Calculated properties

Calculations on a Ga atom (neighbours O at 1.81, 1.83 and 1.85 Å; H at 1.64 Å; nearest metal Zn at 2.74 Å; 1.64 Å from the defect) at an O vacancy holding one H (charge -1; as H on metal; the missing O was bonded to 2 Ga and 1 Zn; nearest metals Ga at 1.8 Å, Ga at 1.9 Å, Zn at 2.4 Å, Zn at 3.1 Å and Zn at 3.3 Å) in a-InGaZnO₄ at a low density of 5.24 g/cm³ with r²SCAN ΔSCF (remark: not checked against measurements; a learned potential made the glass; metals trap two of the electrons, and in HSE06 such forms are almost never as stable as charge +1; without the cell's charged background, about 0.2 eV higher per unit of positive charge) yield a core-electron binding energy shift ΔCEBE of Ga 2p from the Ga mean in the defect-free film of 0.16 eV.